Computed values

r2SCAN run on W [Im3̄m, cubic], ordered alloy with Ir substituting for 1 of 16 W atoms, uncharged W₁₅Ir ordered cell, symmetry Pm-3m, pulled along [100] under uniaxial stress finished: strain energy (at 15% tensile strain) = 256.3 meV/atom